We ran GGA-PBEsol on Sr2CoBiO6 (I4/m) and found that its net magnetization is 0.1 Bohr magnetons per atom.
When Bi2GeN2O2 (P-3m1) is calculated with GW (G0W0 from r2SCAN), the calculated bandgap energy is 1.8 eV.